α-BeI<sub>2</sub> (Ibam, No. 72), for T = 300 K by r²SCAN+rVV10 -> heat-carrier mean free path (median) 9.0 nm, median group velocity of heat-carrying phonons 1.6 km s⁻¹, median phonon scattering time for heat-carrying modes 6.0 ps
Al<sub>2</sub>CaSi<sub>2</sub> (P-3m1, No. 164), free holes by HSE06 + SOC -> Seebeck coefficient α for a doping density of 1e+18/cm³ at 300 K -41 uV/K, Seebeck coefficient α for a doping density of 1e+19/cm³ at 300 K -38 uV/K, Seebeck coefficient α for a doping density of 1e+20/cm³ at 300 K 3 uV/K, Seebeck coefficient α for a doping density of 1e+21/cm³ at 300 K 26 uV/K
ordered In<sub>0.125</sub>Ga<sub>0.875</sub>N (Cm, No. 8) by r2SCAN -> Frohlich mass (hole) 1.4 mₑ, m<sub>e</sub>* (Fröhlich model) 0.17 mₑ
Ru<sub>2</sub>YbP<sub>2</sub> (I4/mmm, No. 139) by r2SCAN -> rms thermal displacement of Yb atoms parallel to c at 298 K 0.068 Å, r.m.s. amplitude of thermal vibration of Yb transverse to the c-axis at T = 298 K 0.081 Å, rms thermal displacement of Ru atoms parallel to c at 298 K 0.070 Å, r.m.s. amplitude of thermal vibration of Ru transverse to the c-axis at T = 298 K 0.051 Å, rms thermal displacement of P atoms parallel to c at 298 K 0.070 Å, r.m.s. amplitude of thermal vibration of P transverse to the c-axis at T = 298 K 0.062 Å